DD-PBE0 on HSE06 geometries predicts that the complex formed by an Ag-for-Zn substitution and a N-for-O substitution (AgZn–NO) in B4 zinc oxide (charge 0, spin 1, about C1 symmetry, nucleus: Zn with 3 O at 1.95 Å and 1 N at 2.08 Å, 2.08 Å from the atom with the most spin) (remark: the ground state is unsure; the isotropic part lacks core polarization) has an isotropic ⁶⁷Zn hyperfine coupling a of -8.45 MHz and an axial ⁶⁷Zn hyperfine coupling b (A∥ = a + 2b) of 4.32 MHz.
HSE gives the complex formed by a Hf-for-In substitution and a Zn antisite on the Ga site (HfIn–ZnGa) in IGZO (InGaZnO4) (P2/m) (Ga and Zn ordered in rows, charge +1, spin 1/2, on the In site with 6 O at a mean 2.19 Å, about Cs symmetry, nucleus: Zn with 5 O at 1.96 to 2.20 Å, 2.05 Å from the atom with the most spin, mean of 2 alike) (remark: the isotropic part lacks core polarization) an isotropic ⁶⁷Zn hyperfine coupling a of -11.6 MHz and an axial ⁶⁷Zn hyperfine coupling b (A∥ = a + 2b) of -0.53 MHz.
HSE predicts that Zn on La's site in hexagonal La2O3 (P-3m1) (charge 0, spin 1/2, about Cs symmetry, nucleus: Zn with 4 O at 2.00 to 2.11 Å, part of the defect, 3.33 Å from the atom with the most spin) (remark: a lower, rearranged state exists; the isotropic part lacks core polarization) has an isotropic ⁶⁷Zn hyperfine coupling a of -2.32 MHz and an axial ⁶⁷Zn hyperfine coupling b (A∥ = a + 2b) of 0.08 MHz.